DFT results

## β-Ga₂O₃, Zr-for-Ga substitution neighboring a Fe-for-Ga substitution, charge +1, spin 5/2, on the Ga site with 6 O at a mean 2.00 Å and the Ga site with 6 O at a mean 2.00 Å, about C1 symmetry, nucleus: Zr with 6 O at 2.01 to 2.17 Å, part of the defect, 3.13 Å from the atom with the most spin
HSE06 results
remark: hardly checked against measurements for such a metal; the isotropic part is numerically unsure by about 3 MHz; the isotropic part lacks core polarization
⁹¹Zr Fermi contact term A_iso: -1.23 MHz

## AlP (F-43m) at 6.25% Mg occupancy of the Al site (1.5×10²¹ Mg atoms per cm³), periodic charge-neutral doping, pristine r2SCAN lattice constants, SOC not included
HSE06 on r2SCAN geometries results
remark: not checked against measurements
VBM shift upon doping, with host-core alignment: 0.130 eV
VBM spectral weight: 91 %
proportion of the VBM wavefunction residing on Mg: 1.2 %
doping-induced conduction band edge shift (aligned at the host cores): 0.075 eV
unfolded spectral weight of the conduction band minimum: 99 %
fraction of the conduction band edge state on magnesium: 1.1 %

## CuAl2 [I4/mcm], free-standing 1.12 nm thick (101) film, 18 atomic layers, both faces Al-terminated and cut 0.34 Å above the next Cu layer, with 4.3 O atoms/nm² adsorbed in an ordered layer on the top face, 300 K, current along [010]
PBEsol on rescaled r2SCAN geometries results
remark: not checked against measurements
Sharvin conductance per width GSh/W at a Fermi-level offset of -0.2 eV: 6.86 G₀/nm
Sharvin conductance per width GSh/W at a Fermi-level offset of -0.1 eV: 7.34 G₀/nm
Sharvin conductance per width GSh/W at a Fermi-level offset of +0.1 eV: 7.42 G₀/nm
Sharvin conductance per width GSh/W at a Fermi-level offset of +0.2 eV: 7.17 G₀/nm

## hexagonal MoP [P6̄m2], Zn diffusion by exchange with a vacancy, substituting for P, as a complex with a vacant P site
RPBE on r2SCAN geometries results
remark: the same calculation in r2SCAN missed its lab check
activation energy of diffusion at a fixed vacancy concentration: 1.82 eV